Simulation summary

1. Cd$_2$SnGeAs$_4$ (I$\bar{4}$): DFT-LDA (remark: without LO-TO splitting) highest phonon wavenumber at q = 0 (without LO–TO splitting) 254 cm^-1
2. Al$_4$AsS$_3$ (I4/mmm), +1.2% uniaxial deformation along [001]: HSEsol softest optical mode frequency at q = 0 (negative if unstable) 54.84 cm^-1
3. Li$_2$HfI$_6$ (R$\bar{3}$): rVV10 bulk modulus 17 GPa
4. double perovskite Ba$_2$ScNbO$_6$: DFT (PBEsol) softest optical mode frequency at q = 0 (negative if unstable) 81.76 cm^-1, ε$_∞$ (isotropic average) 5.245, n$_∞$ (orientational average) 2.290, linear birefringence (e-ray index minus o-ray index) 0.000
5. RuAl$_2$ (Fddd): DFT-LDA volume 13.4 Å^3/atom
6. Cs$_3$AsS$_3$ (R3m): r2SCAN+D4 softest optical mode frequency at q = 0 (negative if unstable) 43.06 cm^-1, ε$_∞$ (isotropic average) 3.779, n$_∞$ (orientational average) 1.944, linear birefringence (e-ray index minus o-ray index) -0.109
7. BaNi (P63/mmc): SevenNet-0 (machine-learned potential) formation energy 0.04 eV per atom
8. Mo$_2$WRu$_3$Ni$_6$ (C2/m), under biaxial strain of -1.2% in the (001) plane: DFT (PBEsol) D(E) averaged from about 0.4 eV below to about 0.4 eV above E$_F$ 0.871 states/eV per atom, ΔE vs. the undeformed cell 6.501 meV per atom, average in-plane stress (tensile positive) -7.205 GPa
9. Sr$_2$P$_2$O$_2$S$_3$ (C2/m): r2SCAN meta-GGA P-site bond distance averaged over the first neighbor shell 1.570 Å
10. NaBaCaAgBr6 (R3): r2SCAN meta-GGA ε$_∞$ (isotropic average) 3.137, n$_∞$ (orientational average) 1.771, linear birefringence (e-ray index minus o-ray index) -0.003
11. Ti$_2$ZrAl$_6$ (P6/mmm): WC D(E) averaged from about 0.2 eV below to about 0.2 eV above E$_F$ 0.774 states/eV per atom
12. SnCl$_3$Br (Pmn2$_1$): HSE06+D3(BJ) (remark: without LO-TO splitting) highest phonon wavenumber at q = 0 (without LO–TO splitting) 394 cm^-1
13. Ba2AgN (barium silver nitride) (R3m): DFT (PBEsol) softest optical mode frequency at q = 0 (negative if unstable) 55.15 cm^-1
14. TiCuAl$_2$ (P4/mmm), lattice fixed to that of ScCuAl$_2$: PET-OMat-S (machine-learned potential) (remark: without LO-TO splitting) highest phonon wavenumber at q = 0 (without LO–TO splitting) 304 cm^-1
15. NaGeP (R3m): vdW-DF softest optical mode frequency at q = 0 (negative if unstable) 110.2 cm^-1
16. Mn$_2$GaSi (P4/mmm), lattice fixed to that of Mn$_2$AlSi: HSE06 hybrid DFT (remark: doubtful: the cells may be in different spin or electronic states, so their differences needn't come from the stated change) maximum site-projected spin moment 3.150 μ_B
17. ordered Sr$_{0.5}$Ca$_{0.5}$Au (Amm2): DFT (PBEsol) softest optical mode frequency at q = 0 (negative if unstable) 58.71 cm^-1, electron-phonon coupling constant λ 0.285, electronic mean free path ℓ at 300 K 11.10 nm
18. CdHg$_4$SeTe$_4$ (R3m), under biaxial strain of +4.5% in the (11$\bar{2}$0) plane: r2SCAN meta-GGA softest optical mode frequency at q = 0 (negative if unstable) 15.65 cm^-1
19. Na4Be4AsP3 (I4mm), at 3 GPa: r2SCAN+D4 calculated minimum direct band gap 1.978 eV
20. IrAl$_3$ (P2/c): HSE06 hybrid DFT (remark: doubtful: it includes the strain energy of another functional's geometry) formation energy -0.58 eV per atom
21. Sr$_2$EuCaMg$_2$ (I4/mmm): DFT (PBEsol) (remark: not the ground state) D(E) averaged from about 0.4 eV below to about 0.4 eV above E$_F$ 1.800 states/eV per atom, spin polarization P close to the Fermi level 46.25 %, VRH shear modulus G 11.50 GPa, Young's modulus (Voigt–Reuss–Hill average) 28.70 GPa, single-crystal elastic constant C11 38.33 GPa, single-crystal elastic constant C12 3.71 GPa
22. Sn$_3$ZnO$_4$ (Amm2), under biaxial strain of -1% in the (001) plane: HSE06+D3 (remark: without LO-TO splitting) highest phonon wavenumber at q = 0 (without LO–TO splitting) 549 cm^-1
23. La$_2$Zn$_2$PSbO$_2$ (P4mm), +3% axial strain along [100] at fixed cross-section: r2SCAN meta-GGA ΔE vs. the undeformed cell 8.537 meV per atom, uniaxial stress (+ tensile, − compressive) 4.441 GPa
24. Zr$_2$NiSi$_2$ (Immm): DFT (PBEsol) bulk modulus 166 GPa